First-principles data

CH2* on hfac-precovered Ru(0001) (1.3 hfac/nm²), 1.59 nm² cell, hfac: hexafluoroacetylacetonate by optB88-vdW//rev-vdW-DF2 (remark: the same calculation in rev-vdW-DF2 missed its lab check on clean surfaces; the clean surface's cell may differ in width) -> change in adsorption energy from the clean surface (positive if weaker) -0.06 eV